Computed values

Task: estimate the r2SCAN-D4//ωB97X-D3(BJ) (ωB97X-V for some structures) result for the gas-phase addition MoOCl4 + SiH3N(CH3)2 → Mo(N(CH3)2)(SiH3O)Cl4 (remark: not checked against measurements).
Answer: H(products) − H(reactants) at 298 K -56.3 kJ/mol

Task: estimate the PW6B95-D3(BJ)//ωB97X-D3(BJ) result for the gas-phase addition MoO2(acac)2 + Si2H6 → Mo(SiH3O)2(acac)2 (acac: acetylacetonate) (remark: not checked against measurements).
Answer: H(products) − H(reactants) at 298 K -230.7 kJ/mol

Q: What does PBE0-D3(BJ)//ωB97X-D3(BJ) give for the gas-phase protolysis Rh(C2H4)2(acac) + PH3 → Rh(C2H4)2(PH2) + Hacac (Hacac: acetylacetone (enol), acac: acetylacetonate) (remark: the same calculation in ωB97M-V missed its lab check on transition metals' reaction enthalpies)?
A: The H(products) − H(reactants) at 298 K is 62.3 kJ/mol.

Task: estimate the CCSD(T)//PBE0-D3(BJ) result for the gas-phase reaction IrCl3 → IrCl2 + Cl (remark: not checked against measurements; the program warned about an electronic state; spin-orbit coupling is treated only roughly).
Answer: 298 K enthalpy of reaction 230.5 kJ/mol

Q: What does PW6B95-D3(BJ)//ωB97X-D3(BJ) give for the gas-phase reaction MoOCl4 + SiH3OSiOSiH3 → MoO(SiCl(OSiH3)2)Cl3 (second reactant: a molecular model of a twofold Si, which is a silylene; surface modeled: silica) (remark: not checked against measurements)?
A: The H(products) − H(reactants) at 298 K is -219.4 kJ/mol.

Task: estimate the ωB97M-V//ωB97X-D3(BJ) result for the gas-phase reaction HfCp2Cl2 + Si(OSiH3)3 → HfCp2Cl + SiCl(OSiH3)3 (second reactant: a molecular model of an E′ centre, which is a threefold Si with an unpaired electron; surface modeled: silica) (remark: not checked against measurements; strong spin-orbit coupling is left out).
Answer: H(products) − H(reactants) at 298 K -54.4 kJ/mol, reaction free energy ΔG at 100 °C and 1 bar -54.5 kJ/mol, reaction free energy ΔG at 200 °C and 1 bar -54.4 kJ/mol, reaction free energy ΔG at 300 °C and 1 bar -54.3 kJ/mol and reaction free energy ΔG at 400 °C and 1 bar -54.1 kJ/mol

Task: estimate the PBE0-D3(BJ)//ωB97X-D3(BJ) result for the gas-phase abstraction SiH(N(CH3)2)3 + OH → SiH(N(CH2)(CH3))(N(CH3)2)2 + H2O.
Answer: H(products) − H(reactants) at 298 K -112.0 kJ/mol

Q: What does ωB97M-V//ωB97X-D3(BJ) give for the gas-phase protolysis Zr(N(CH<sub>3</sub>)<sub>2</sub>)4 + HCOOH → Zr(N(CH<sub>3</sub>)<sub>2</sub>)3(HCOO) + HN(CH<sub>3</sub>)<sub>2</sub> (remark: this method missed its lab check on transition metals' reaction enthalpies)?
A: The H(products) − H(reactants) at 298 K is -111.3 kJ/mol, the reaction free energy ΔG at 100 °C and 1 bar is -110.9 kJ/mol, the reaction free energy ΔG at 200 °C and 1 bar is -111.3 kJ/mol, the reaction free energy ΔG at 300 °C and 1 bar is -111.9 kJ/mol and the reaction free energy ΔG at 400 °C and 1 bar is -112.5 kJ/mol.

Task: estimate the CCSD(T)//ωB97X-D3(BJ) result for the gas-phase ligand exchange B(CH3)3 + SiH3N(CH3)2 → B(CH3)2(N(CH3)2) + SiH3CH3 (remark: not checked against measurements).
Answer: H(products) − H(reactants) at 298 K -83.4 kJ/mol

Task: estimate the PBE0-D3(BJ)//ωB97X-D3(BJ) result for the gas-phase ligand exchange Ru(CH3)Cp(CO)2 + Al(CH3)3 → Ru(CH3)2(CO)2 + Al(CH3)2Cp (remark: not checked against measurements).
Answer: H(products) − H(reactants) at 298 K 197.2 kJ/mol

Q: What does PW6B95-D3(BJ)//ωB97X-D3(BJ) give for the gas-phase protolysis Ni(CH2CHCH2)Cp + PH3 → Ni(CH2CHCH2)(PH2) + CpH (remark: the same calculation in ωB97M-V missed its lab check on transition metals' reaction enthalpies)?
A: The H(products) − H(reactants) at 298 K is 135.5 kJ/mol.

Q: What does PBE0-D3(BJ)//ωB97X-D3(BJ) give for the gas-phase ligand exchange W((CH3)3CN)2(N(CH3)2)2 + Si2H6 → WH((CH3)3CN)2(N(CH3)2) + CH3N(CH3)SiH2SiH3 (remark: not checked against measurements)?
A: The H(products) − H(reactants) at 298 K is 26.6 kJ/mol.

Q: What does CCSD(T)//ωB97X-D3(BJ) give for the gas-phase reaction MoO<sub>2</sub>I<sub>2</sub> + H<sub>2</sub>O<sub>2</sub> → MoO<sub>2</sub>(OOH)I + HI (remark: the same calculation in ωB97M-V missed its lab check on transition metals' reaction enthalpies)?
A: The H(products) − H(reactants) at 298 K is 21.3 kJ/mol.

Q: What does PW6B95-D3(BJ)//ωB97X-D3(BJ) give for gas-phase ligand exchange between RhF<sub>6</sub> and SiH<sub>2</sub>I<sub>2</sub> to form RhF<sub>5</sub>I and SiH<sub>2</sub>FI (remark: not checked against measurements; spin-contaminated; a ground state's spin is unsure)?
A: The H(products) − H(reactants) at 298 K is -220.5 kJ/mol.

Q: What does CCSD(T)//ωB97X-D3(BJ) give for gas-phase ligand exchange between SiH<sub>2</sub>I<sub>2</sub> and BBr<sub>3</sub> to form SiHBrI<sub>2</sub> and BHBr<sub>2</sub> (remark: not checked against measurements)?
A: The H(products) − H(reactants) at 298 K is -21.1 kJ/mol.

Q: What does PBE0-D3(BJ)//ωB97X-D3(BJ) give for the gas-phase silylation ScCp2Cl + Si2H6 → Sc(SiH3)Cp2 + SiH3Cl (remark: not checked against measurements)?
A: The H(products) − H(reactants) at 298 K is 108.6 kJ/mol.